{"formula": "am-InGaZnO4", "case": "O atom (neighbours Zn at 2.02 Å (which has 4 O), In at 2.13 Å (5 O), In at 2.14 Å (6 O), In at 2.27 Å (6 O)), defect-free, quenched sample 2, 1 eV broadening, energy scale calibrated to ZnO's measured peak", "xc": "r2SCAN with half a core hole", "remark": "such values missed their lab check; a learned potential made the glass", "energy of the 5th of 5 peaks in the oxygen K-edge X-ray absorption spectrum [eV]": 545.5}